First-principles data

ωB97X-D3(BJ) run on gaseous SeO2Br2⁺, doublet, cation of: dibromodioxoselenium (remark: the ion is at best metastable) finished: largest angle subtended at Se by Br and O = 118 deg, ∠O–Se–O = 117 deg